Simulation summary

Crystal & Space group & Functional & Formation energy [eV per atom] \\
\hline
MoHg7P12N & P63 & r²SCAN+rVV10 & 0.14 \\
rubidium auride & P6$_3$/mmc & HSE06 & -0.15 \\
Zn$_2$Ti$_3$Se$_2$S$_6$ & P4$_3$2$_1$2 & r²SCAN+rVV10 & -1.20 \\
Rh$_3$BO$_6$ & Pnma & r²SCAN & -1.28 \\
Cd$_2$ZrSiN$_4$ & Pc & r²SCAN & -0.79 \\
LuScC & R$\bar{3}$m & r²SCAN & -0.52 \\
Ag$_7$AuP$_8$N$_{16}$ & P$\bar{4}$ & r²SCANh & -0.15 \\
SrZn13S14 & P3 & r²SCANh & -1.08 \\